DFT results

compound, case, method, remark, result
O vacancy near the interface of amorphous Al₂O₃ on bixbyite In₂O₃(001), "1.2 Å into the amorphous Al2O3 from interface 1, total charge 0, reaction: the O vacancy + H2 → 2 H on its cations", RPBE, one path at one site in one model; an end point may not be fully relaxed; not checked against measurements, reverse barrier 0.86 eV
F-terminated Si(110) (one F per surface Si atom), "etch step (*Si)SiF3 + HF(g) → *SiH + SiF4(g) (HF breaking the last Si-Si back bond; once the site has reacted with 2 F2), 1.25 nm² cell", r2SCAN+rVV10, this method missed its lab check on barriers; a higher saddle may lie on the way; a lower path may exist; may include the relief of strain in an etched pit, reverse barrier (from the adsorbed products) 4.20 eV
aminated m-HfO₂(001) with 3.8 bridging NH₂ and 3.8 bridging OH per nm², "etch step *Hf + *OH + HF(g) + H2O(g) → *Hf-F + H2O(g) + H2O(g) (HF turning OH into H2O, with H2O as the proton's relay), 1.06 nm² cell", rev-vdW-DF2//r2SCAN+rVV10, "not checked against measurements; a barrierless path may exist; other bonds change too; the surface is metastable, as it has a lower form", "reverse barrier (from the adsorbed products) 0.73 eV; overall barrier (largest rise from any state to a later one, desorption included) 1.39 eV"
a Si dangling bond (backed by three O) near the interface of SiO2 on Si0.75Ge0.25(001) strained to Si, "3.6 Å into the amorphous SiO2 from interface 2, total charge 0, reaction: Si-F + H2O → Si-OH + HF", HISS, one path at one site in one model; the products have a lower arrangement; not checked against measurements, reverse barrier 0.71 eV; reaction energy (final less initial state) 0.69 eV
DB_Si (Ge2O back-bond configuration) near the Si₀.₇₅Ge₀.₂₅(001)/SiO₂/HfO₂ interface (Si₀.₇₅Ge₀.₂₅ at the in-plane lattice constant of Si), "0.4 Å into the Si0.75Ge0.25 from interface 4, the lower (001) face of Si0.75Ge0.25 against SiO2, total charge 0, reaction: Si-H + NH3 → Si-NH2 + H2", HSE06, one path at one site in one model; the products have a lower arrangement; not checked against measurements, reverse barrier 1.33 eV
vacant O site near the boundary between non-crystalline Al₂O₃ and non-crystalline In₃GaZn₂O₈, "0.6 Å into the amorphous In3GaZn2O8 from interface 2, total charge +2, reaction: H in the O vacancy + H on a nearby anion → the vacancy + H2", r²SCAN, "one path at one site in one model; the end was held apart, and is no minimum; a doubtful saddle; no saddle lies above both ends; not checked against measurements", reverse barrier 0.00 eV
SiO₂/Si(001), "Si dangling bond (backed by three Si, a model of the Pb1 centre) near the interface, 0.6 Å into the Si from interface 2, total charge +1, reaction: Si-H → bare Si + H in a nearby bond", HISS, one path at one site in one model; the same calculation in HSE06 missed its lab check, reverse barrier 0.82 eV
vacant O site near the boundary between non-crystalline HfO₂ and non-crystalline SiO₂, "0.6 Å into the amorphous HfO2 from interface 2, total charge +1, reaction: H in the O vacancy → the vacancy + H on a nearby anion", r²SCAN, "one path at one site in one model; an end point may not be fully relaxed; the end is hardly a minimum; more than one step, with one saddle converged; the products have a lower arrangement; not checked against measurements", reverse barrier 0.00 eV
O vacancy near the amorphous Al₂O₃/β-Ga₂O₃(-201) interface, "6.0 Å into the β-Ga2O3 from interface 1, total charge 0, reaction: the O vacancy + H2 → 2 H on its cations", r2SCAN+rVV10, one path at one site in one model; not checked against measurements, reverse barrier 1.94 eV
Si DB with N_2O backbonding near the Si₄O₅N₂/Si(001) interface, "1.9 Å into the amorphous Si4O5N2 from interface 1, total charge +1, reaction: Si-H + H on an anion → bare Si + H2", r²SCAN, one path at one site in one model; the bonds that change differ from those named; not checked against measurements, reverse barrier 0.97 eV
dimerized Si₀.₅Ge₀.₅(100)-(2×1) with all dimer atoms singly capped by hydrogen, "etch step (*Ge)Si(OH)3 + H2O(g) → *GeH + Si(OH)4(g) (H2O breaking the last Si-Ge back bond; once the site has reacted with 2 H2O), at the Si that starts bonded to O at 1.63, O at 1.64, O at 1.64 and Ge at 2.39 Å, whose 2.39 Å bond breaks, 1.22 nm² cell", HSE06-D3(BJ)//r2SCAN+rVV10 with a ωB97M-V cluster correction, r2SCAN+rVV10 missed its lab check on barriers; may include the relief of strain in an etched pit; one random arrangement of the alloy, reverse barrier (from the adsorbed products) 2.11 eV
an O vacancy near the interface of amorphous HfO2 on amorphous InGaZnO4, "5.6 Å into the amorphous HfO2 from interface 2, total charge +2, reaction: H in the O vacancy + H on a nearby anion → the vacancy + H2", HISS, "one path at one site in one model; the H2 is bound to the site; an end point may not be fully relaxed; may include a change elsewhere in the stack; more than one step, with one saddle converged; the path dips below its end; not checked against measurements", reverse barrier 0.77 eV
(110) face of rutile SnO₂ without adsorbates, "ligand transfer O* + CCl4 → O-CCl3* + Cl*, which hands Cl to a top Sn atom (originally bonded to 5 O), 1.29 nm² cell", HSE06-D3(BJ)//r2SCAN+rVV10, not checked against measurements; other bonds change too; sensitive to the slab's thickness; the saddle covers only part of the step; the saddle may be that of another motion, reverse barrier 3.39 eV
hydroxylated α-cristobalite SiO₂(101) with 4.9 single silanols per nm², "etch step (*O)Si(OH)3 + H2O(g) + H2O(g) → *OH + H2O(g) + Si(OH)4(g) (H2O breaking the last Si-O back bond, with a second H2O as the proton's relay; once the site has reacted with 2 H2O), 1.63 nm² cell", ωB97M-V//r2SCAN+rVV10 with a CCSD(T) cluster correction, r2SCAN+rVV10 missed its lab check on barriers; a higher saddle may lie on the way; the saddle covers only a later part of the step; the saddle covers only part of the step, reverse barrier (from the adsorbed products) 2.28 eV
"β-Si₃N₄(0001), surface coverage 6.0 NH₂ nm⁻² and 6.0 NH nm⁻²", "reaction N-SiCl3* + N2H4 → N-SiCl2(NHNH2)* + HCl (co-reactant's ligand exchange; following N-H* + SiCl4 → N-SiCl3* + HCl; the grafted Si is bonded to one NH of the surface), 1.50 nm² cell", HSE06-D3(BJ)//r2SCAN+rVV10, r2SCAN+rVV10 missed its lab check on barriers; other bonds change too, "reverse barrier (from the adsorbed products) 0.92 eV; overall barrier (largest rise from any state to a later one, desorption included) 1.19 eV"
"GaN(10-10) with all top-layer Ga and N atoms singly terminated by OH and H, respectively", "etch step *Ga + *NH2 + HF(g) → *Ga-F + NH3(g) (HF turning NH2 into NH3; once the site has reacted with 1 HF), 0.99 nm² cell", r2SCAN+rVV10, not checked against measurements; a higher saddle may lie on the way; the saddle covers only a later part of the step; the saddle covers only part of the step, reverse barrier (from the adsorbed products) 1.11 eV
"hydroxylated tetragonal SrTiO3(001), SrO-ended, with 3.3 OH that bridge two Sr and 3.3 lattice OH per nm²", "etch step *Sr + *OH + HF(g) + NH3(g) → *Sr-F + H2O(g) + NH3(g) (HF turning OH into H2O, with NH3 as the proton's relay, with its F going to Sr), 1.21 nm² cell", r2SCAN+rVV10, "not checked against measurements; a barrierless path may exist; a higher saddle may lie on the way; the saddle covers only a later part of the step; the saddle covers only part of the step; the saddle may be that of another motion; the surface is metastable, as it has a lower form", reverse barrier (from the adsorbed products) 0.50 eV
"AlN(0001), with NH2 on three in four of the top Al atoms and NH3 on the rest", "etch step *Al + *NH2 + HI(g) → *Al-I + NH3(g) (HI turning NH2 into NH3), 1.00 nm² cell", RPBE//r2SCAN+rVV10, not checked against measurements; a higher saddle may lie on the way; the polar slab has an unscreened field; the saddle covers only a later part of the step; the saddle covers only part of the step; the saddle may be that of another motion, reverse barrier (from the adsorbed products) -0.17 eV
O vacancy near the interface of HfO₂ on SiO₂ on Si(001), "1.1 Å into the amorphous HfO2 from interface 2, the first interface of SiO2 with HfO2, total charge 0, reaction: the O vacancy + H2 → 2 H on its cations", r²SCAN, one path at one site in one model; the H2 is bound to the site; a doubtful saddle; no saddle lies above both ends; not checked against measurements, reverse barrier 2.48 eV
vacant O site near the boundary between non-crystalline Al₂O₃ and non-crystalline InGaZn₄O₇, "0.7 Å into the amorphous Al2O3 from interface 1, total charge +1, reaction: H in the O vacancy → the vacancy + H on a nearby anion", HISS, one path at one site in one model; the products have a lower arrangement; not checked against measurements, reverse barrier 0.91 eV; reaction energy (final less initial state) 1.12 eV
an O vacancy near the interface of amorphous HfO2 on monolayer MoS2, "1.1 Å into the amorphous HfO2 from interface 1, total charge +2, reaction: H in the O vacancy + H on a nearby anion → the vacancy + H2", r2SCAN+rVV10, one path at one site in one model; may include a change elsewhere in the stack; not checked against measurements, reverse barrier 1.12 eV
bare rutile TiO2(110), "ligand transfer O* + CCl4 → O-CCl3* + Cl*, which hands Cl to a top Ti atom (originally bonded to 5 O), 1.15 nm² cell", r2SCAN+rVV10, not checked against measurements; other bonds change too; sensitive to the slab's thickness; the saddle may be that of another motion, reverse barrier 3.14 eV
"threefold-coordinated As atom (two Ga neighbors, one Al neighbor, one dangling bond) near the Al₂O₃/As-terminated GaAs(001) interface", "1.0 Å into the GaAs from interface 2, the lower As-terminated (001) face of GaAs against Al2O3, total charge 0, reaction: As-H → bare As + H in a nearby bond", RPBE, one path at one site in one model; the bonds that change differ from those named; the products have a lower arrangement; not checked against measurements, reverse barrier 0.34 eV; reaction energy (final less initial state) 1.22 eV
an O vacancy near the interface of amorphous HfO2 on amorphous InGaZn4O7, "0.6 Å into the amorphous InGaZn4O7 from interface 1, total charge +2, reaction: H in the O vacancy + H on a nearby anion → the vacancy + H2", r²SCAN, one path at one site in one model; may include a change elsewhere in the stack; the end is hardly a minimum; the products have a lower arrangement; not checked against measurements, reverse barrier 0.03 eV; reaction energy (final less initial state) 0.74 eV